{"formula": "ordered Hf0.5Ti0.5RuO4", "sg": "Cmmm, #65", "xc": "DFT (r2SCAN)", "remark": "without LO-TO splitting", "top optical phonon [cm⁻¹]": 783}
{"formula": "MgAg2ZrSe4", "sg": "I-42m, #121", "xc": "DFT (r2SCAN)", "remark": "without LO-TO splitting", "top optical phonon [cm⁻¹]": 265}
{"formula": "In3GaNSb3", "sg": "Pm, #6", "xc": "PET-OMat-S (machine-learned potential)", "remark": "without LO-TO splitting", "top optical phonon [cm⁻¹]": 440}
{"formula": "Sn9Si", "sg": "R3m", "case": "+2% biaxial strain in the (0001) plane", "xc": "PET-MAD-S 1.6 (machine-learned potential)", "remark": "without LO-TO splitting", "top optical phonon [cm⁻¹]": 309}
{"formula": "CdSe", "sg": "Fm-3m", "case": "-1.2% biaxial strain in the (110) plane", "xc": "DFT (r2SCAN)", "remark": "without LO-TO splitting", "top optical phonon [cm⁻¹]": 109, "experimental value": "unstrained CdSe (phase not stated): zone-centre TO phonon = 20.9 meV, or 169 cm⁻¹ (mode labelled Gamma15)"}
{"formula": "HgCu3O2", "sg": "P2, #3", "xc": "DFT-PBEsol", "remark": "without LO-TO splitting", "top optical phonon [cm⁻¹]": 678}
{"formula": "BaHBrCl", "sg": "Pm, #6", "case": "+1% biaxial strain in the (001) plane", "xc": "r2SCAN+D4", "remark": "without LO-TO splitting", "top optical phonon [cm⁻¹]": 4345}
{"formula": "ZrPdIn", "sg": "P63/mmc, #194", "xc": "hybrid DFT (HSE06)", "remark": "without LO-TO splitting", "top optical phonon [cm⁻¹]": 245}
{"formula": "ordered Ga0.75Al0.25As0.5Sb0.5", "sg": "Cmm2, #35", "xc": "PET-OMAD-S (machine-learned potential)", "remark": "without LO-TO splitting", "top optical phonon [cm⁻¹]": 326}
{"formula": "ordered BaZr0.5Ti0.5N2", "sg": "P4mm, #99", "xc": "DFT-PBEsol", "remark": "without LO-TO splitting", "top optical phonon [cm⁻¹]": 767}
{"formula": "CrSn4", "sg": "Im-3m, #229", "case": "on the lattice of CrAl4", "xc": "DFT (LDA)", "remark": "without LO-TO splitting", "top optical phonon [cm⁻¹]": 433}
{"formula": "Au2Al", "sg": "P63/mmc, #194", "xc": "hybrid DFT (HSE06)", "remark": "doubtful: it relaxed to a cell whose proportions differ from the given one's by over 8%; without LO-TO splitting", "top optical phonon [cm⁻¹]": 309}